[PBEsol] PbSnSTe (010) (P2₁/m), 4.3 Å thick film: conduction band minimum below the vacuum level = 3.50 eV
[PBEsol] Bi₂SSe₂ (001) (Pnma), 11.5 Å thick film: conduction band minimum below the vacuum level = 4.19 eV
[r2SCAN] sodium acid fluoride (NaHF₂) (Pnnm), (001) slab, 5.2 Å thick film: conduction band minimum below the vacuum level = 0.82 eV
[r2SCAN+rVV10] SrZnOTe (100) (Cmc2₁), 6.4 Å thick film: conduction band minimum below the vacuum level = 2.47 eV